Simulation summary

Calculations on B bound to the Nb vacancy in Nb4N3 in I4/mmm, no. 139 (lowest-energy Nb site, B coordinated by 5 Nb) with r²SCAN yield a closest B-Nb contact of 2.21 Å and a B offset from the closest perfect-lattice Nb position (a vacancy) of 1.92 Å.